Computed values

Within optB88-vdW//rev-vdW-DF2, Mo(CO)3 adsorbed on the Si-terminated (10-11) surface of hexagonal MoSi2 (remark: the same calculation in rev-vdW-DF2 missed its lab check) is found to have a formation energy (against Mo(s), CH4(g), H2O(g) and H2(g)) of 3.60 eV. molecular O2 trapped interstitially in an amorphous In/Ga/Zn oxide, In:Ga:Zn = 5:1:3 (average over void-adjacent sites, EF = EC, referenced to gas-phase O2) was studied in DD-PBE0 (remark: a learned potential made the glass; not checked against measurements, and a related check on crystals missed; without dispersion), where its formation energy (charge 0) equals 1.13 eV, its formation energy (charge -1) equals 0.29 eV and its formation energy (charge -2) equals -0.07 eV. cyclo-CCCH2CHCCHCH2CH adsorbed on Ir(111) was studied in rev-vdW-DF2 (remark: this method missed its lab check), where its formation energy (against CH4(g) and H2(g)) equals 7.10 eV. Within rev-vdW-DF2, H adatom on Mo(110) already carrying 5.3 C atoms/nm² (surface cell area 1.12 nm²) (remark: this method missed its lab check on clean surfaces; the surface itself rearranges; the layer rearranges into a lower form than its reference) is found to have a formation energy (against H2(g)) of -0.86 eV and a change in adsorption energy from the clean surface (positive if weaker) of -0.16 eV. F on O's site in amorphous In-Ga-Zn oxide (In:Ga:Zn = 1:1:4) (at an O site originally bonded to Zn at 1.91 Å, Zn at 1.95 Å, Zn at 1.96 Å, In at 2.18 Å, Fermi level at the conduction band minimum, against ½F2 and ½O2) was studied in HISS (remark: a learned potential made the glass; not checked against measurements; one site in one model), where its formation energy (charge +1) equals -0.59 eV. A neutral Ta vacancy (V_Ta) in tantalum hemicarbide (space group P-3m1, trigonal) (rich conditions defined by equilibrium with the elemental solids or by vacancy formation energies falling to zero, other intermetallic or compound phases disregarded) was studied in PBEsol on r2SCAN geometries (remark: not checked against measurements), where its formation energy (Ta-rich) equals 5.68 eV and its formation energy (C-rich) equals 4.68 eV. Within HSE06, interstitial fluorine in amorphous indium gallium zinc oxide (In:Ga:Zn = 1:3:6) (fluoride site at q = -1, bond lengths F–Ga 1.99 Å and F–Zn 2.18 Å, EF at the CBM, referenced to ½F2) (remark: a learned potential made the glass; not checked against measurements; one site in one model) is found to have a formation energy (charge -1) of -3.53 eV. Within RPBE//rev-vdW-DF2, atomic B adsorbed on Ni-terminated δ-Ni2Si(100) (axes b < a < c) (remark: the same calculation in rev-vdW-DF2 missed its lab check) is found to have a formation energy (against BH3(g) and H2(g)) of -0.26 eV. interstitial fluorine in amorphous indium gallium zinc oxide (In:Ga:Zn = 10:1:1) (fluoride site at q = -1, F–In bond lengths 2.26 and 2.31 Å, Fermi level at the CBM, referenced to ½F2) was studied in r²SCAN (remark: a learned potential made the glass; not checked against measurements; one site in one model), where its formation energy (charge -1) equals -3.34 eV. Within optB88-vdW//rev-vdW-DF2, CH3C(N)(O)N adsorbed on Cu(111) (remark: the same calculation in rev-vdW-DF2 missed its lab check) is found to have a formation energy (against CH4(g), NH3(g), H2O(g) and H2(g)) of 5.87 eV. F occupying the oxygen site in amorphous 1:2:1 In-Ga-Zn oxide (EF = EC, μ = ½E(F2) and ½E(O2), site with original d(O–Ga) = 1.85 Å, d(O–Zn) = 1.94 Å, d(O–In) = 2.27 Å) was studied in HSE06 (remark: a learned potential made the glass; not checked against measurements; one site in one model), where its formation energy (charge +1) equals -0.95 eV and its formation energy (charge -1) equals 0.35 eV. N on O's site in amorphous Ga-Zn oxide (Ga:Zn = 1:1) (at an O site originally bonded to Ga at 1.79 Å, Zn at 1.90 Å, Zn at 1.95 Å, Fermi level at the conduction band minimum, against ½N2 and ½O2) was studied in DD-PBE0 (remark: a learned potential made the glass; not checked against measurements, and a related check on crystals missed; one site in one model), where its formation energy (charge -1) equals 3.08 eV. Within HSE06 (relaxed in HSE06), interstitial F in amorphous InGaZnO4 of low density (5.24 g/cm³) (at a site where it rests at charge -1 as a fluoride ion, with F bonded to Zn at 2.00 Å, Zn at 2.03 Å, Fermi level at the conduction band minimum, against ½F2) (remark: a learned potential made the glass; not checked against measurements; one site in one model) is found to have a formation energy (charge -1) of -3.43 eV. Ti(CH3)Cl2 on the silicon-terminated (021) surface of C49-phase TiSi2 (lattice parameters a < c < b) was studied in RPBE//rev-vdW-DF2 (remark: the same calculation in rev-vdW-DF2 missed its lab check; the surface itself rearranges), where its formation energy (against Ti(s), CH4(g), HCl(g) and H2(g)) equals -1.97 eV. Within RPBE//rev-vdW-DF2, H adatom on Rh(111) already carrying 6.0 O atoms/nm² (surface cell area 1.01 nm²) (remark: the same calculation in rev-vdW-DF2 missed its lab check on clean surfaces) is found to have a formation energy (against H2(g)) of -0.13 eV and a change in adsorption energy from the clean surface (positive if weaker) of 0.24 eV. Within r2SCAN+rVV10//rev-vdW-DF2, Ru(CH3)/Ru(0001) (remark: the same calculation in rev-vdW-DF2 missed its lab check) is found to have a formation energy (against Ru(s), CH4(g) and H2(g)) of 1.38 eV.